First-principles data

Compound & Space group & Case & Functional & Remark & Result & lab value \\
\hline
CaPb$_{2}$Te$_{3}$ & P$\bar{3}$m1 & - & SOGGA & - & hole effective mass (harmonic mean over directions) 0.175 mₑ & - \\
CrFe$_{2}$Pd$_{8}$ & C2/m & - & HSE06 & not the ground state & net spin moment 1.16 μB per atom & - \\
CGe$_{3}$Si$_{8}$ & Cm & neutral v$_\text{Ge}$ (next to 2 Ge and 2 Si), 36-atom simulation cell & r2SCAN+SOC & - & DOS near E$_{F}$ (about ±0.4 eV) 0.102 states/eV per atom & - \\
CuIrMg$_{3}$Y$_{3}$Zn & P3 & neutral Ir$_\text{Mg}$, 27-atom simulation cell & optB88-vdW & - & DOS near E$_{F}$ (about ±0.4 eV) 0.725 states/eV per atom & - \\
Gd2SiO5 & P21/c & Sm substituting for Gd (9-fold site), 1 in 8 & r2SCAN & - & calculated widest band gap in the vicinity of the Fermi level 2.272 eV; calculated energy of the lowest unoccupied state relative to the highest occupied state 1.176 eV & undoped Gd2SiO5 (monoclinic, P21/c): band gap = 5.95 eV (single crystal) \\
perovskite CrO$_{3}$Y(001) & - & film thickness 10.4 Å & CHGNet 0.3.0 (machine-learned potential) & not the ground state & γ$_{surf}$ 1.12 J m⁻² & - \\
BaFe$_{2}$H$_{6}$(10$\bar{1}$1) & P6/mmm & film thickness 6.2 Å & HSE06 & doubtful: it includes the strain energy of another functional's geometry & γ$_{surf}$ 0.49 J m⁻² & - \\
MoSeTe$_{3}$Zr & P3m1 & neutral Zr$_\text{Mo}$, 24-atom simulation cell & r2SCAN+rVV10 & - & average displacement of first-nearest-neighbor atoms away from the defect site 0.111 Å; maximum displacement of a host atom from its unrelaxed position 0.133 Å & - \\